## monoclinic Cu1 K1 Pd1 Se5 (P21/m, #11)
r²SCAN results
mass per unit volume: 5.03 g/cc
energy relative to competing phases: -20 meV atom⁻¹
cohesive energy of the solid: 3.18 eV atom⁻¹

## hexagonal S3 Se3 Th1 U2 (P-62m, #189)
r²SCAN results
modulus of rigidity: 43 GPa
modulus of elasticity in tension: 113 GPa

## Ti7B10C2 (P-6m2)
GGA-PBE results
formation energy per atom: -1.01 eV atom⁻¹

## monoclinic H6 Na2 Pd3 Rb4 (C2/m, #12)
r²SCAN results
mass per unit volume: 3.77 g/cc
energy relative to competing phases: 37 meV atom⁻¹
cohesive energy of the solid: 2.36 eV atom⁻¹

## tetragonal Hg1 Te2 Zn1 (P-4m2, #115)
r²SCAN results
formation energy per atom: -0.37 eV atom⁻¹

## hexagonal C1 Nb2 Pt1 (P63/mmc, #194)
r²SCAN with the coupling to phonons results
electronic specific heat coefficient γ calculated with r2SCAN: 14.47 mJ/(mol K²)

## Cs2TaNbO6 (C2/m)
r²SCAN results
modulus of rigidity: 24 GPa
modulus of elasticity in tension: 65 GPa

## Na3LiCu2S3 (P4/nmm)
r²SCAN results
volume per atom: 16.8 A^3/atom